Formula & Case & Functional & Remark & Result \\
\hline
Ir(C2H4)2(acac) adsorbed on Ir(111) precovered with 23.0 B per nm² & 1.61 nm² cell, acac: acetylacetonate & r2SCAN+rVV10//rev-vdW-DF2 & the same calculation in rev-vdW-DF2 missed its lab check on clean surfaces; the layer has a lower arrangement that the search missed; the search may have missed a lower arrangement of the layer & chemisorption or physisorption energy (negative if bound) -2.94 eV \\
adsorbed AlH(CH3)2 on CoAl(110) (mixed Al/Co termination, Cl precoverage 6.6 nm⁻²) & surface cell area 0.91 nm² & RPBE//rev-vdW-DF2 & the same calculation in rev-vdW-DF2 missed its lab check on clean surfaces & chemisorption or physisorption energy (negative if bound) -0.90 eV \\
MoO2F2* on B-precovered Mo(110), 23.2 B nm⁻² & surface cell area 1.12 nm² & RPBE//rev-vdW-DF2 & the same calculation in rev-vdW-DF2 missed its lab check on clean surfaces & chemisorption or physisorption energy (negative if bound) -0.70 eV \\
SiH3Cl on Si-terminated tetragonal MoSi2(112) with 1.8 C6H6 nm⁻² preadsorbed & surface cell area 1.65 nm² & r2SCAN+rVV10//rev-vdW-DF2 & the same calculation in rev-vdW-DF2 missed its lab check on clean surfaces & chemisorption or physisorption energy (negative if bound) -0.42 eV \\
EtCOOH adsorbed on Si(111), with one H on each top Si atom & intact molecule, surface coverage 0.87 nm^-2 & r2SCAN+rVV10 & not checked against measurements & E_slab+ads − E_slab − E_ads,free -0.27 eV \\
MoF5 adsorbed on Si-terminated Mo3Si(110) precovered with 17.7 Mo per nm² & 1.35 nm² cell & r2SCAN+rVV10//rev-vdW-DF2 & the same calculation in rev-vdW-DF2 missed its lab check on clean surfaces; may include the slab's own magnetism; an adsorbed state may be short-lived; it may split as it lands & chemisorption or physisorption energy (negative if bound) -6.59 eV \\
Ru(acac)3 adsorbed on Al-terminated RuAl(100) precovered with 1.9 CH3CH(CH2)CH3 per nm² & 1.61 nm² cell, acac: acetylacetonate & optB88-vdW//rev-vdW-DF2 & the same calculation in rev-vdW-DF2 missed its lab check on clean surfaces & chemisorption or physisorption energy (negative if bound) -4.21 eV; change in adsorption energy relative to the clean surface (positive = weaker binding) -0.36 eV \\
trisilylamine adsorbed on GaN(0001), with NH2 on three in four of the top Ga atoms and NH3 on the rest & intact molecule, surface coverage 0.95 nm^-2 & rev-vdW-DF2//r2SCAN+rVV10 & not checked against measurements; the slab has an unscreened polarization field & E_slab+ads − E_slab − E_ads,free -0.44 eV \\